DFT results

We ran r²SCAN on TiTaTc (space group #156) and found that its enthalpy of formation is -0.32 eV per atom.
We ran r2SCAN+U on SrLaTiO₄ (space group #42) and found that its atomic volume is 14.0 A^3/atom.
When BaMg4GeAs2 (space group P4/mmm) is calculated with r²SCAN, the density is 3.89 g/cc, the decomposition energy (negative if stable) is 31 meV/atom and the cohesive energy Ec is 3.13 eV per atom.
We ran r²SCAN on VRhAs (space group #129) and found that its net spin moment is 0.00 μ_B/atom.
We ran r²SCAN on Mg₂Ni₂H (space group #123) (element: H) and found that its average H binding energy is 0.40 eV per atom, its (V_filled − V_empty)/V_empty for H insertion is 5.2 %, its energy above competing phases after complete H removal is 54 meV/atom, its magnitude of the volume change on inserting all its H is 5.2 % and its average H binding energy is 0.40 eV.
When SnBrCl (space group #8) is calculated with r2SCAN+rVV10, the net spin moment is 0.00 μ_B/atom.
When LiNi₂H₃ (space group #71) is calculated with r²SCAN, the enthalpy of formation is -0.18 eV per atom.
When LaTiO₂N (space group #74) is calculated with HSE, the calculated bandgap energy is 2.06 eV.